Computed values

[r²SCAN] K4P2PdS8 [P-1, triclinic], Te at the S position (Te_S) (site 1 of 4), 12.5% Te doping: lattice constant a = 6.407 Å, lattice constant b = 7.049 Å, lattice constant c = 9.239 Å, mean distance from the doped site to its 2 nearest neighbours = 2.547 Å, change in volume per atom = 4.017 %